Computed values

compound & case & theory & remark & internuclear distance r between the attacked aluminum and the leaving oxygen [Å] & Al···N separation of the attacked centre and the guest molecule's N [Å] & separation between the incoming molecule's N and the transferred H [Å] & distance d(O–H) between the leaving and transferred atoms [Å] \\
\hline
a-Al$_{2}$SiO$_{5}$ & reaction Al-O + NH3 → Al-NH2 + H-O of one molecule with one Al-O bond, precursor complex for attack at the Al of one AlO4 unit, on a typical 1.8 Å bond whose leaving O is shared by 3 Al at 123° and 127° to it & r²SCAN+rVV10 & a learned potential made the glass; other bonds change too & 1.82 & 2.60 & 1.02 & 1.65 \\